First-principles data

Compound & Symmetry & Case & Functional & Remark & Result & observed \\
\hline
InAl3O6 & R-3 & - & PBEsol+D3(BJ) & - & calculated E_g (direct) 3.906 eV & - \\
In₃GaTe₂Se₂ & P3m1, no. 156 & (0001) biaxial strain, ε = +1% & PBE+D3(BJ) & - & V/N 31.0 Å3/atom & - \\
Ga₃AlO₆ & Cm, no. 8 & - & PBE & - & formation energy per atom -2.12 eV per atom & - \\
NbCu & P4/mmm, no. 123 & - & PBEsol & - & wavenumber of the lowest-lying optical phonon at the Brillouin zone centre (negative if imaginary) 180.0 cm⁻¹ & - \\
zinc-blende gallium(III) arsenide & F4̄3m, no. 216 & - & r2SCAN & - & conduction-band effective mass 0.05 m0 & electron mass = 0.067 m_e (bulk) \\
Co₂RuSi & Fm3̄m, no. 225 & - & LDA & - & ⟨v_F⟩ 1.705 10⁵ m/s; near-E_F spin polarization -57.26 %; maximum atom-resolved spin moment 1.092 μ_B & - \\
Hf₂ZrNb₂N₅ & R3̄m, no. 166 & - & PBE & - & DOS within ~0.2 eV of E_F 0.372 states/eV per atom & - \\
Mn3CoGe4 & R3 & at 4 GPa & PBE & - & V/N 12.9 Å3/atom & - \\
Ga₂TeSe & P3m1, no. 156 & - & rev-vdW-DF2 & - & V/N 27.8 Å3/atom & - \\
corundum-type chromium(III) oxide & - & (101̄0) biaxial strain, ε = -1% & PBEsol & - & magnetic moment 0.00 μ_B/atom & - \\
NiPt₅GeSi₅ & Pm, no. 6 & - & MACE-MPA-0 (machine-learned potential) & - & V/N 14.3 Å3/atom & - \\
Mo₃WS₈ & Imm2, no. 44 & - & LDA & - & V/N 16.9 Å3/atom & - \\
CdPbSTe & R3m, no. 160 & same cell size and shape as CdHgSTe & PBE & - & calculated band gap 1.04 eV & - \\
InAlN₂ & Pmmn, no. 59 & same cell size and shape as ScAlN₂ & PBE & - & calculated band gap 2.22 eV & Al0.5In0.5N (alloy, wurtzite, P63mc): optical gap = 2.56 eV (film, sputtered on sapphire, degenerate n-type 10^20-10^21 cm-3, Burstein-Moss shifted) \\
CsO & Immm & +2% biaxial strain in the (100) plane & AM05 & - & calculated E_g (direct) 1.934 eV & - \\
4H-elemental silver & P6₃/mmc, no. 194 & - & GFN1-xTB (tight binding) & - & bulk modulus 112 GPa & Ag (Fm-3m): bulk modulus = 102 GPa \\
Co₂PtNi & Cmmm, no. 65 & uniaxial [001] strain of -2.25%, laterally clamped & PET-OMat-S (machine-learned potential) & - & strain energy 7.362 meV/atom; uniaxial stress (tension positive) -8.813 GPa & - \\
molybdenum digermanide (MoGe₂) & Pnma, no. 62 & uniaxial strain ε = +1% along [001] & PBE & - & DOS within ~0.4 eV of E_F 0.159 states/eV per atom; strain energy 1.377 meV/atom; uniaxial stress (tension positive) 2.838 GPa & - \\
In₃PSb₂ & I4̄m2, no. 119 & - & PBE & without LO-TO splitting & highest-frequency Γ mode without LO–TO splitting 260 cm⁻¹ & - \\
La4Y2O9 & C2/m & at 15 GPa & LDA (VWN) & doubtful & harmonic mean of the directional hole effective masses 1.533 m0 & - \\
Ga₃Al₃N₄P₂ & Cm, no. 8 & (001) biaxial strain, ε = -1.2% & rev-vdW-DF2 & - & DOS within ~0.4 eV of E_F 0.037 states/eV per atom & - \\
FeCoNi2 & Pmm2 & - & MACE-MPA-0 (machine-learned potential) & - & formation energy per atom -0.06 eV per atom & - \\
Zn₂SSe & P3m1, no. 156 & (0001) biaxial strain, ε = -2.4% & PBEsol & - & V/N 20.1 Å3/atom & - \\
RuCo & Pm, no. 6 & (001) biaxial strain, ε = -0.75% & SevenNet-l3i5 (machine-learned potential) & - & V/N 12.3 Å3/atom & - \\